First-principles data

hexagonal Br4GdH2Sc (P-6m2) by r2SCAN+rVV10 => basal-plane hole effective mass 2.1 mₑ, hole mass parallel to the c-axis 5.8 mₑ
monoclinic GdNa9S12Si4 (C2) by r²SCAN => effective hole mass 15° away from the [101] direction 2.3 mₑ, mh* along b 6.1 mₑ, effective hole mass 26° away from the [10−1] direction 8.7 mₑ
monoclinic ordered Rb0.4K0.6F (C2/m) by r²SCAN => hole effective mass at 8° from the normal to the ab plane 10 mₑ, mh* along b 32 mₑ, mh* (8° from a) 39 mₑ
triclinic C14H22Cl4N2NiO10 (P-1) by r2SCAN+rVV10 => mh* along b 19 mₑ
RbK3(O2)4 (I4/mmm) by r²SCAN => basal-plane hole effective mass 2.9 mₑ
TlGeIO6 (P312) by r²SCAN => basal-plane hole effective mass 1.4 mₑ, hole mass parallel to the c-axis 0.47 mₑ
monoclinic Ag5F12Mn2 (C2/m) by r2SCAN+U => mh* along b 1.4 mₑ, hole effective mass along a 2.5 mₑ
BaBeTiO4 (Cm) by r²SCAN => mh* along b 0.99 mₑ, hole effective mass along a 3.5 mₑ, hole effective mass mh* normal to the (001) plane 12 mₑ
monoclinic OsSe2 (osmium diselenide) (C2/m) by r2SCAN+rVV10 => mh* along b 0.47 mₑ, m* of holes at 9° from the c-axis 0.77 mₑ, hole eff. mass (9° from bc-plane normal) 4.0 mₑ
tetragonal MnO4V2 (I41/a) by r2SCAN+U => basal-plane hole effective mass 11 mₑ, hole mass parallel to the c-axis 34 mₑ
C17H12O4 (P-1) by r2SCAN+rVV10 => hole effective mass at 11° from the normal to the ab plane 2.2 mₑ, effective hole mass 13° away from the [1−10] direction 3.1 mₑ, effective hole mass 11° away from the [110] direction 15 mₑ
GeSiO4 (I-4) by r²SCAN => basal-plane hole effective mass 13 mₑ, hole mass parallel to the c-axis 18 mₑ
triclinic C10H10Cl4CuN2S (P-1) by r2SCAN+rVV10 => effective hole mass 2° away from the [110] direction 19 mₑ
trigonal CoIrO6Pr (P312) by r2SCAN+U => basal-plane hole effective mass 4.6 mₑ, hole mass parallel to the c-axis 3.2 mₑ
hexagonal AsCs (P-62m) by r2SCAN+rVV10 => basal-plane hole effective mass 1.2 mₑ, hole mass parallel to the c-axis 0.65 mₑ
K2Al(CO3)(PO4) (P21/m) by r²SCAN => hole effective mass along a 7.8 mₑ, mh* along b 31 mₑ